First-principles data

MgCdSn2As4 (I-4, tetragonal), point defect Sb_Sn, site 2d at 0 0.5 0.75
functional: HSE06
transition level above valence band (+1/0): 0.84 eV
transition level below conduction band (+1/0): 0.00 eV

GaAl2N3 (Cc, monoclinic), point defect V_Al, site 4a at 0 0.25 0.5
functional: HSE06
transition level above valence band (-2/-3): 3.10 eV
transition level below conduction band (-2/-3): 1.46 eV

(100) CaNiIn4 surface (Cmcm, orthorhombic), CaNiIn4-terminated, with CaNiIn4 beneath
functional: r²SCAN
surface energy: 0.86 J/m2

(010) SrCa3IrO6 surface (C2, monoclinic), Ca2O2-terminated, with Ca beneath, from the bulk band edges
functional: r²SCAN
electron affinity: 3.03 eV

monocalcium aluminate (CaAl2O4) (P21/m, monoclinic), (010) surface, CaAl2O4-terminated, with CaAl2O4 beneath
functional: r²SCAN
surface energy: 1.11 J/m2

orthorhombic calcium zirconate (Pnma, orthorhombic), point defect N_O, site 8d at 0.2 0.56 0.7
functional: r²SCAN with HSE06 band edges
unpaired electrons (charge +3): 0.00
unpaired electrons (charge +2): 1
unpaired electrons (charge +1): 0.00
unpaired electrons (charge 0): 1
unpaired electrons (charge -1): 0.00

(102) defect chalcopyrite manganese thiogallate surface, S-terminated, with MnGa2S3 beneath, from the bulk band edges
functional: r²SCAN
electron affinity: 3.96 eV

Ga7AlP8 (F-43m, cubic), point defect P_Ga, site 4a at 0 0 0, in the growth that favours it most
functional: r²SCAN with HSE06 band edges
formation energy with Fermi level in mid gap: 1.79 eV

(11-21) CaPdPb surface (P-62m, hexagonal), terminated by a half-occupied layer of Pd, with 2 Pd beneath
functional: r²SCAN
work function: 3.55 eV

monoclinic strontium metaniobate, point defect Mn_Nb, site 4e at 0.01 0.53 0.14
functional: r²SCAN with HSE06 band edges
unpaired electrons (charge +2): 2
unpaired electrons (charge +1): 1
unpaired electrons (charge 0): 2
unpaired electrons (charge -1): 3
unpaired electrons (charge -2): 4
unpaired electrons (charge -3): 5

HZO (HfZrO4) (Cmmm, orthorhombic), hole trapped by its own lattice distortion
functional: r²SCAN
trapping energy: 0.34 eV
level above valence band: 1.58 eV
distortion energy: 1.24 eV
hopping barrier: 0.30 eV

Mo0.103W0.897S2 (R3m), random alloy
functional: HSE06
calculated band gap: 1.59 eV

(331) c-zirconium dioxide surface, O-terminated, with Zr beneath
functional: r²SCAN
tensile surface stress averaged over directions: 2.8 N/m

CaFeSi2O6 (C2/c)
functional: r²SCAN+U
energy above hull: 0.0 meV/atom
density: 3.64 g/cm³
measured: density = 3.5 g/cm³ (hedenbergite, specific gravity, natural mineral)

perovskite calcium zirconium sulfide (Pnma, orthorhombic), point defect Nb_Zr
functional: r²SCAN with HSE06 band edges
remark: further charges may be stable
zero phonon line (hole capture at charge 0): 1.44 eV
relaxation energy (hole capture at charge 0): 0.30 eV
mean phonon energy (hole capture at charge 0): 40 meV
lower bound on the Huang Rhys factor (hole capture at charge 0): 7.5
classical barrier to nonradiative capture (hole capture at charge 0): 1.09 eV
emission peak if radiative (hole capture at charge 0): 1.14 eV

Ga2AlSb3 (I-4m2), Si on Ga's site
functional: r²SCAN+rVV10 with HSE06 band edges
unpaired electrons (charge +1): 0.00
unpaired electrons (charge 0): 1